Calculated properties

Na3O(NO2) (space group Amm2) by r²SCAN => electronic permittivity 3.10, lowest optical vibration at Γ -78 cm⁻¹, highest vibration at Γ, with the longitudinal shift 1357 cm⁻¹
Cs2ZnInCl5 (space group I4/mcm) by r2SCAN+rVV10 => density 3.63 g/cm³, energy above competing phases 66 meV/atom, cohesive energy 3.13 eV/atom
PrPd6Si4 (space group P-6m2) by r²SCAN => resistivity at 300 K 33.2 μΩ cm
Br2Cl (space group C2) by r2SCAN+D4 => net magnetic moment 0.00 μB per atom